AlHfZr6 [P4/mmm] by r²SCAN => unscreened plasma energy of the conduction electrons 3.32 eV, smallest principal Drude plasma energy ħω_p 2.79 eV, energy of the lowest plasmon mode 16.21 eV, plasmonic quality factor −ε_1/ε_2 at 633 nm 0.42, percentage of solar radiation absorbed by an opaque slab 36 %, VLT (10 nm film) 24 %
Ga6YZr [P4/mmm] by r²SCAN => orbital-resolved DOS at E_F for Y 4d (eV⁻¹ per Y atom) 0.27, orbital-resolved DOS at E_F for Zr 4d (eV⁻¹ per Zr atom) 0.42, orbital-resolved DOS at E_F for Ga 4s (eV⁻¹ per Ga atom) 0.072, orbital-resolved DOS at E_F for Ga 4p (eV⁻¹ per Ga atom) 0.16
monoclinic europium(II) orthosilicate, 151Eu Mössbauer spectrum by r²SCAN => site-averaged isomer shift δ_IS (rel. to EuF3) -13.3 mm/s
H5Rb7Se [Cmcm] by r2SCAN+rVV10 => mean atoms-in-molecules (AIM) charge on Rb 0.77 e, mean atoms-in-molecules (AIM) charge on H -0.77 e, mean atoms-in-molecules (AIM) charge on Se -1.49 e